Calculations on MoSSe (P3m1) with PBE+D3(BJ) yield a ΔH_f of -0.8 eV/atom.